r2SCAN+rVV10 with HSE06 band edges gives Si on Mo's site in 2H-MoS2 (P63/mmc) a (-1/0) CTL above the VBM of 0.46 eV, a (-1/0) CTL below the CBM of 1.01 eV, a (-2/-1) CTL above the VBM of 0.82 eV and a (-2/-1) CTL below the CBM of 0.66 eV. DD-r2SCAN gives a Mn-on-Hf substitution in monoclinic HfO2 (net magnetization 4 μB (q = -1), 5 μB (q = -2)) a (-2/-1) CTL above the VBM of 3.15 eV and a (-2/-1) CTL below the CBM of 3.43 eV. DD-r2SCAN predicts that a S-on-Si substitution in 4H-SiC (charge-state-specific ground-state geometry) (remark: the same atoms are lower as another defect; not checked against measurements) has a (+1/+2) CTL above the VBM of 2.10 eV, a dε(+2/+1)/dP, referenced to the VBM of 32 meV/GPa and a pressure coefficient of EC − ε(+2/+1) of -29 meV/GPa. r2SCAN+rVV10 predicts that C-for-B substitution in a suspended h-BN monolayer (remark: such values missed their lab check) has a (0/+1) CTL above the VBM of 2.47 eV and an ε(+1/0) − E_vac of -3.57 eV. HSE06 predicts that a Rh-on-Zr substitution in m-ZrO2 (remark: less sure for a partly filled d or f shell; the carriers may be the host's own; a charge may not be stable; the host's gap may be too narrow) has a (+1/+3) CTL above the VBM of 0.68 eV and a (+1/+3) CTL below the CBM of 4.59 eV. r2SCAN with HSE06 band edges predicts that a Mg interstitial defect in β-Si3N4 (P6_3/m) (remark: a lower state may be missing; the host's gap may be too narrow) has a (+1/+2) CTL above the VBM of 4.31 eV, a (+1/+2) CTL below the CBM of 1.46 eV, a (0/+1) CTL above the VBM of 4.60 eV and a (0/+1) CTL below the CBM of 1.17 eV. HISS predicts that W on In's site in InGaZnO4 (P2/m) (with its cations ordered, on the In site with 6 O neighbours at a mean 2.19 Å, net spin 0 μB at charge +3 and 1 μB at charge +2) (remark: this method missed its lab check) has a (+2/+3) CTL above the VBM of 2.42 eV and a (+2/+3) CTL below the CBM of 1.63 eV. dielectric-dependent range-separated hybrid r2SCAN gives Sb substitutional at the S site of freestanding single-layer 1T-HfS2 (remark: such values missed their lab check) a (+1/+2) CTL above the VBM of 1.05 eV, a (+1/+2) CTL below the CBM of 2.00 eV, an ε(+2/+1) − E_vac of -6.44 eV, a (0/+1) CTL above the VBM of 1.57 eV, a (0/+1) CTL below the CBM of 1.48 eV and an ε(+1/0) − E_vac of -5.92 eV. DD-r2SCAN gives a Hg-on-Ga substitution in beta-Ga2O3 (C2/m) (charge-state-specific ground-state geometry) (remark: not checked against measurements) a (0/+1) CTL above the VBM of 1.77 eV, a dε(+1/0)/dP, referenced to the VBM of 11 meV/GPa and a pressure coefficient of EC − ε(+1/0) of 34 meV/GPa. HSE06 gives C substitutional at the Se site of freestanding single-layer 1T-HfSe2 (remark: a charge is only barely stable; such values missed their lab check) a (+1/+2) CTL above the VBM of 0.03 eV, a (+1/+2) CTL below the CBM of 1.33 eV and an ε(+2/+1) − E_vac of -6.10 eV. HSE06 predicts that a Nb-on-Al substitution in corundum (Al2O3) (charge-state-specific ground-state geometry) (remark: not checked against measurements) has a (+1/+2) CTL above the VBM of 3.57 eV, a dε(+2/+1)/dP, referenced to the VBM of -1 meV/GPa and a pressure coefficient of EC − ε(+2/+1) of 53 meV/GPa. r2SCAN with HSE06 band edges gives a Zr-on-Nb substitution in trigonal LiNbO3 (remark: less sure for a partly filled d or f shell; the host's gap is unsure; this method missed its lab check) a (-1/+3) CTL above the VBM of 1.09 eV and a (-1/+3) CTL below the CBM of 3.94 eV. r2SCAN predicts that a substitutional Se impurity neighboring a substitutional As impurity in Si (net magnetization 0 μB (q = +1), 1 μB (q = 0)) (remark: depends on the cell's size; this method missed its lab check) has a (0/+1) CTL above the VBM of 0.65 eV and a (0/+1) CTL below the CBM of 0.12 eV. DD-RSH-CAM predicts that a Hf-on-Si substitution in tetragonal GeSi3 (P-4m2) (ordered alloy, 2g site coordinated by 2 Si and 2 Ge, mean distance 2.38 Å) (remark: spin-orbit coupling matters here, and is left out; less sure for a partly filled d or f shell; a charge may not be stable; this method missed its lab check) has a (0/+2) CTL above the VBM of 0.06 eV and a (0/+2) CTL below the CBM of 0.84 eV. DD-RSH-CAM gives a Sb-on-Y substitution in trigonal YOF (remark: the host's gap may be too wide) a (0/+2) CTL above the VBM of 3.82 eV and a (0/+2) CTL below the CBM of 4.70 eV. HSE06 predicts that a W-on-Al substitution in AlN (charge-state-specific ground-state geometry) (remark: not checked against measurements) has a (+1/+2) CTL above the VBM of 2.25 eV, a dε(+2/+1)/dP, referenced to the VBM of -1 meV/GPa and a pressure coefficient of EC − ε(+2/+1) of 45 meV/GPa.